DFT results

- Fm-3m YP(100) on Pnma SrSnO3(010): r2SCAN+rVV10 (remark: this method failed a lab check: work of separation) W<sub>sep</sub> 2.45 J m⁻²